Simulation summary

When ordered Hf0.2Ti0.8Se2 (P-3m1) ((0001) plane strained biaxially by -2.4%) is calculated with LDA, the density of states N(E) averaged over approximately E_F ± 0.4 eV is 0.325 states/eV per atom.
We ran PBEsol on barium iron niobate (P4/mmm) (ordered P4/mmm structure with 67% unlike-atom pairs) and found that its density of states N(E) averaged over approximately E_F ± 0.4 eV is 0.187 states/eV per atom, its spin polarization near the Fermi level is -40.41 %, its highest spin magnetic moment among all atomic sites is 3.433 μB and its total energy with respect to the P4/mmm configuration with 33% unlike-atom pairs is 1.001 meV per atom.
We ran PBE+D3(BJ) on Ta3WS8 (tantalum tungsten sulfide) (Imm2) and found that its density of states N(E) averaged over approximately E_F ± 0.4 eV is 0.502 states/eV per atom.
We ran PBE on Mo4GaSe8 (molybdenum gallium selenide) (F-43m) ((001) plane strained biaxially by +1.6%) (remark: doubtful) and found that its density of states N(E) averaged over approximately E_F ± 0.4 eV is 0.366 states/eV per atom.
We ran PBEsol on Ru3O4 (Fd-3m) and found that its density of states N(E) averaged over approximately E_F ± 0.4 eV is 1.074 states/eV per atom, its spin polarization near the Fermi level is -15.62 % and its highest spin magnetic moment among all atomic sites is 0.444 μB.
We ran r2SCAN+rVV10 on In5SbSe2Te7 (P3m1) and found that its density of states N(E) averaged over approximately E_F ± 0.4 eV is 0.264 states/eV per atom.
We ran PBE on Sn2Si4C5Ge (Pm) and found that its density of states N(E) averaged over approximately E_F ± 0.4 eV is 0.086 states/eV per atom.
We ran LAK on TaVN2 (tantalum vanadium nitride) (P-6) (remark: doubtful) and found that its density of states N(E) averaged over approximately E_F ± 0.4 eV is 0.243 states/eV per atom.
We ran PBEsol on copper ferrite (Fd-3m) and found that its density of states N(E) averaged over approximately E_F ± 0.4 eV is 0.802 states/eV per atom and its spin polarization near the Fermi level is -86.74 %.
When Sc2YN3 (scandium yttrium nitride) (C2/m) (in the Sc2InN3 lattice) is calculated with PBE, the density of states N(E) averaged over approximately E_F ± 0.4 eV is 0.041 states/eV per atom.
We ran PBEsol on HfMoZrTiO8 (P2) and found that its density of states N(E) averaged over approximately E_F ± 0.4 eV is 0.321 states/eV per atom, its spin polarization near the Fermi level is 79.82 % and its highest spin magnetic moment among all atomic sites is 1.421 μB.
When ordered Ge0.5Si4.5C (Pm) (uniaxial strain ε = -1% along [100]) is calculated with PBEsol, the density of states N(E) averaged over approximately E_F ± 0.4 eV is 0.099 states/eV per atom, the strain energy per atom is 0.674 meV per atom and the uniaxial stress (tension positive) is -1.510 GPa.